4H-SiC (P63mc), Li on C's site, 4H polytype, quasi-cubic (k) C site, charge -1, Li relaxed off the site, like an interstitial beside a vacancy; DFT-HSE06 (remark: from a small supercell, whose images affect the defect strongly); distance from Li to Si (the 3rd nearest Si among the neighbors of Li and of its starting site) 2.19 Å; stretching force constant between Li and Si (the 3rd nearest Si among the neighbors of Li and of its starting site) 5.8 eV/Å²; distance from Li to Si (the 4th to 6th nearest Si among the neighbors of Li and of its starting site) 2.43 Å; stretching force constant between Li and Si (the 4th to 6th nearest Si among the neighbors of Li and of its starting site) 3.0 eV/Å²; distance from Li to Si (the 7th nearest Si among the neighbors of Li and of its starting site) 2.75 Å; stretching force constant between Li and Si (the 7th nearest Si among the neighbors of Li and of its starting site) 1.1 eV/Å²